DFT results

Calculations on Ti2Pd5Ag4Pb (P4/mmm) with r2SCAN yield a maximum on-site magnetic moment of 0.58 μ_B, a magnetization of 0.00 T, an absolute value of the spin polarization at EF of 0.00 % and a lowest energy among non-FM spin configurations, referenced to FM of -6 meV per magnetic atom.
With QSGW, we obtain for LiNbO3-type magnesium metastannate a calculated band gap Eg of 6.17 eV. When MgSnO3 (phase not stated) is measured, the optical gap is 3.38 eV (film, direct allowed, spray-deposited from 1:1 Mg:Sn solution, annealed at 500 C, Tauc plot).
Calculations on the (100) surface of Be2PN3 (Cmc21) with r2SCAN yield an ionisation energy of 6.45 eV.
Calculations on Na2O10Te2U (#12) with r2SCAN+rVV10 yield a formation energy from the elements of -1.94 eV/atom.
Calculations on Cu3IO4 (#225) with r2SCAN yield a maximum on-site magnetic moment of 0.58 μ_B, a magnetization of 0.00 T and a lowest energy among non-FM spin configurations, referenced to FM of -57 meV per magnetic atom.
Calculations on the (011) surface of As7In32P24Ru (#1) with r2SCAN+rVV10 yield a surface energy per unit area of 0.78 J/m2.
With r2SCAN, we obtain for Ba3NaO6Sb (#167) a magnetization M of 0.00 Bohr magnetons per atom.
Calculations on RbInTe2 (I4/mcm) with HSE06 yield a formation energy from the elements of -0.84 eV/atom.
With r2SCAN, we obtain for WHg7As16 (P1) (remark: the magnetic order is undecided) a maximum on-site magnetic moment of 0.65 μ_B, a magnetization of 0.02 T, an absolute value of the spin polarization at EF of 23 % and a lowest energy among non-FM spin configurations, referenced to FM of 1 meV per magnetic atom.
With r2SCAN, we obtain for YZr5N6 (C2/m) a particle elongation (Gibbs–Wulff construction) of 1, a flatness of the Wulff polyhedron of 1.002, a mean specific surface energy of the Wulff polyhedron of 1.50 J/m2 and an E_form (5 nm NP) of -1.769 eV/atom.
Calculations on O5RbTl3 (#62) with r2SCAN yield a magnetization M of 0.00 Bohr magnetons per atom.
Calculations on Ce3HgO (#221) with r2SCAN+rVV10 yield a bulk modulus K of 70 GPa.
With r2SCAN, we obtain for Fe5Ga3Ge2 (#12) a bulk modulus K of 116 GPa.
Calculations on Nb6OsPd (#200) with r2SCAN yield a formation energy from the elements of -0.24 eV/atom.
With PBEsol, we obtain for the (311) surface of TiTc2Sb (Fm-3m) an E_vac − EF of 3.93 eV.
With r2SCAN+rVV10, we obtain for thallous sulfide (Tl2S) (#157) a mass density of 8.43 g cm⁻³, an energy above the convex hull of competing phases of -84 meV atom⁻¹ and a cohesive energy of 3.01 eV/atom. Experiment gives Tl2S (R-3) a density of 8.39 g/cm³ (298 K) and a cohesive energy of 2.52 eV per atom (heats of formation).